## Cs$_{2}$Pb$_{2}$NpS$_{6}$ (space group C2/m)
r²SCAN+rVV10 results
hole effective mass m$_{h}$* at 3° from [100]: 0.80 m₀
hole mass along the b-axis: 0.85 m₀
hole eff. mass (3° from ab-plane normal): 16 m₀

## K2SmPuTe4 (space group P2/m)
r²SCAN+rVV10 results
hole effective mass m$_{h}$* at 3° from [100]: 0.37 m₀
hole mass along the b-axis: 1.2 m₀
hole eff. mass (3° from ab-plane normal): 4.6 m₀